1. hexagonal CuMgP (space group P-62m): optB86b-vdW DOS within ~0.2 eV of E_F 0.031 states/eV per atom
2. tetragonal AmClO (space group P4/nmm): r2SCAN (remark: doubtful) computed bandgap 0.00 eV
3. monoclinic Br2I2LiMnNa (space group C2): r2SCAN (remark: doubtful: the cell and its end members may not have kept one structure) E_mix (ref. NaLiMnI4 and NaLiMnBr4, both I-4) -3.076 meV/atom
4. CdNaO2Rb, (001)-oriented slab, ~7 Å thick, indexed on the ordered crystal's axes, outermost Rb replaced by Tl: HSE06 ionization energy 4.81 eV
5. trigonal GeInS3 (space group P-31m), two-dimensional crystal, N = 4 layers: HSE06+D3 cleavage energy E_cl 0.21 J m-2
6. (100)-oriented orthorhombic NbPt2ScSn2 surface (space group Pmn21), film thickness 8.8 Å: HSEsol computed direct gap E_g,dir 0.187 eV
7. monoclinic AsCa2Fe2P3Rh2 (space group C2): PBEsol+DMFT max. long-lived d moment (PM state) 0.510 μB, largest instantaneous d-shell magnetic moment 1.782 μB, quasiparticle mass renormalisation 1.427
8. (110)-oriented monoclinic Cu2F6La surface (space group C2/m), film thickness 14.7 Å: WC WF 5.23 eV
9. fluorite-type AmO2: vdW-DF-cx+U highest spin magnetic moment among all atomic sites 5.668 μB
10. monoclinic Se4SnZr (space group P21/m), two-dimensional crystal, N = 2 layers: LDA electron affinity 5.41 eV
11. (10-10)-oriented hexagonal In3Ir2Mg3Pd surface (space group P-62m), film thickness 19.9 Å: r2SCAN DOS within ~0.2 eV of E_F 0.385 states/eV per atom
12. tetragonal Ba2Pt5Si (space group I4mm), lead incorporated on the silicon sublattice (PbSi), 1/4 substitution: r2SCAN+rVV10 substitution energy 1.95 eV
13. hexagonal As3Sc5 (space group P63/mcm), neutral arsenic self-interstitial (As_{i}), arsenic-rich, 32 atoms/cell: AM05 (remark: doubtful: it includes the strain energy of another functional's geometry) ΔE_f -1.60 eV
14. hexagonal Ga2Ir3Mg3Zn (space group P-62m): rMS-RPBEl DOS within ~0.4 eV of E_F 0.293 states/eV per atom
15. MgVO2 (space group I41/amd), Sr substituting for Mg, 1 in 8: r2SCAN+SOC net magnetic moment of the simulation cell (spin only) 0.000 μB, highest spin magnetic moment among all atomic sites 2.533 μB, largest single-atom μ_orb (magnitude) 0.024 μB
16. Y4ScGa3C4O4 (space group Pm): r2SCAN heat of formation -1.69 eV per atom
17. hexagonal IrLi2Si3 (space group P63/mmc): BLYP computed bandgap 0.00 eV [lab value: IrLi2Si3 (phase not stated): band gap = 0 eV (a metal, no gap)]
18. Na6OTe2 (space group P-3m1), (10-10) surface, 11.8 Å film: HSE12s computed bandgap 2.00 eV
19. (010)-oriented monoclinic P4Ru surface, film thickness 4.7 Å: r2SCAN ionization energy 5.46 eV
20. monoclinic Ge7Si (space group Pm), neutral missing germanium atom (VGe) (site 12 of 14), germanium-rich, 64 atoms/cell: PET-OMat-S (machine-learned potential) ΔE_f 2.32 eV
21. hexagonal MoP4TaW2 (space group P-6m2): r2SCAN length of lattice vector a 3.253 Å, c-axis lattice parameter 12.89 Å, ρ 10.81 g cm⁻³, average nearest-neighbour interatomic distance 2.465 Å, shortest interatomic distance 2.454 Å
22. monoclinic Al2InN6Sc3 (space group C2/m), neutral missing scandium atom (VSc) (site 2 of 2), relative to the pure elements, supercell of 36 atoms: r2SCAN ΔE_f 9.45 eV
23. (11-20)-oriented rhombohedral AsBa2GaPt6 surface (space group R-3m), film thickness 6.7 Å: r2SCAN (remark: doubtful: the average over energy may be far from the value at the Fermi level itself, and can even change the other way) DOS within ~0.2 eV of E_F 0.498 states/eV per atom
24. tetragonal Mo2RhTi2 (space group I4/mmm): r2SCAN DOS within ~0.2 eV of E_F 0.402 states/eV per atom
25. MnSb4Se7 (space group C2/m): PBEsol (remark: not the ground state) computed energy gap between occupied and unoccupied states 0.000 eV
26. trigonal Al2C3N3Ti8 (space group P3m1): r2SCAN heat of formation -1.30 eV per atom
27. 2H-NbS2: r2SCAN+D3(BJ) DOS within ~0.4 eV of E_F 0.706 states/eV per atom
28. NbAs (space group I41md), In substituting for Nb, 1 in 18: r2SCAN length of lattice vector a 3.474 Å, c-axis lattice parameter 11.82 Å, average bond length at the dopant site (6 nearest neighbors) 2.748 Å, ΔV_atom/V_atom 1.377 %
29. rhombohedral Cl6Cu2Te (space group R-3), two-dimensional crystal, 1 layer thick: rev-vdW-DF2 computed bandgap 1.51 eV
30. monoclinic AsAuTe (space group Cm): mBEEF DOS within ~0.2 eV of E_F 0.297 states/eV per atom, average Fermi velocity 7.359 10⁵ m/s
31. monoclinic Cd4HgS6Zn (space group Cm): PET-OMAD-S (machine-learned potential) bulk modulus K 62 GPa
32. tetragonal Ca3Pd4Sr (space group P4/mmm): HSE06 DOS within ~0.4 eV of E_F 0.265 states/eV per atom